First-principles data

According to DFT (r2SCAN), a Si vacancy with added 4 H near the interface of SiO2 on the polar faces of 4H-SiC (3.2 Å into the 4H-SiC from interface 1, the Si face, (0001), of 4H-SiC against SiO2) (remark: one site in one model; not checked against measurements) has a binding energy (positive if bound) relative to 4 separate atoms of interstitial H 7.0 Å into the 4H-SiC (Fermi level at mid-gap of 4H-SiC) of 15.58 eV and a binding energy (positive if bound) relative to 4 separate atoms of interstitial H 7.0 Å into the 4H-SiC (Fermi level at the CBM of 4H-SiC) of 8.71 eV.